Within WC, V2Pd (Cmcm) (remark: doubtful: it includes the strain energy of another functional's geometry) is found to have an energy relative to the Fmmm ordering of 29.44 meV atom⁻¹.
Within SCAN, Pt6GeSi2 (Cmmm, #65) (remark: doubtful: it includes the strain energy of another functional's geometry) is found to have an energy relative to the Fmmm ordering of -4.049 meV atom⁻¹.
Cs2Ca2H2Cl3F (Cmme, #67) was studied in HSE06, where its energy relative to the Fmmm ordering equals -2.546 meV atom⁻¹.
Within PBEsol, K2TeI2Br2 (P42/mnm, #136) is found to have an energy relative to the Fmmm ordering of 12.13 meV atom⁻¹.